Calculated properties

* V$_{6}$C$_{3}$N (R3, rhombohedral): r2SCAN+SOC heat of formation -0.76 eV atom⁻¹
* InBPSb (R3m, rhombohedral): SevenNet-0 (machine-learned potential) (remark: doubtful: it relaxed to a cell whose proportions differ from the given one's by over 8%) heat of formation 0.22 eV atom⁻¹